DFT results

rev-vdW-DF2 gives H2O adsorbed on Si-terminated IrSi(011) (axes b < a < c) precovered with 5.1 OH per nm² (A = 1.57 nm²) a longest O-H bond length within the adsorbate of 0.99 Å.